Simulation summary

Crystal; Space group; Case; Theory; Remark; Result; lab value
L12 Ni3Pd; -; -; PBEsol; -; volume 12 Å³ per atom; -
NaLi3Sr2S4 (sodium lithium strontium sulfide); Cm, #8; on the lattice of NaLi3Sr2Se4; PBEsol; without LO-TO splitting; highest zone-center phonon frequency 335 cm⁻¹; -
Au-Cu compound AuCu; P-6m2, #187; -; PBEsol; -; "density of states within about 0.2 eV of the Fermi level 0.301 states/eV per atom; mean Fermi velocity 11.08 10⁵ m/s; shear modulus (Hill average) 38.57 GPa; Young's modulus (Hill average) 107.5 GPa; elastic constant C11 207.8 GPa; elastic constant C12 160.6 GPa"; AuCu (fcc, Fm-3m): Young's modulus 102.97 GPa (polycrystal)
Y-Ru-Ni compound Y3Ru2Ni; P4/mmm, #123; +2% biaxial strain in the (110) plane; r2SCAN; -; "lattice constant a 3.407 Å; lattice constant c 10.25 Å; density 7.367 g/cm³; mean distance to the nearest neighbour 2.897 Å; shortest distance from Y to its first shell of neighbours 2.877 Å; longest distance from Y to its first shell of neighbours 3.023 Å"; -